1. a-SiO2 terminated by OSi(CH3)3 (2.1 nm⁻²) and OH (2.1 nm⁻²), C atom (in C7H6O; bonded to H, O and C, and to C of the surface) of reacted benzaldehyde (turned into C8H9O (with CH3 from the slab, on Si)), adsorbate coverage of 0.69 per nm²: HSE06 ΔSCF on r2SCAN+rVV10 geometries (remark: its lab check passed, but had no case like this; one small patch, and a learned potential made the glass; the surface is metastable, as it has a lower form; other products may be lower) C 1s binding energy (referenced to the vacuum level of the adsorbate-free surface, calibrated to one measured line) 291.53 eV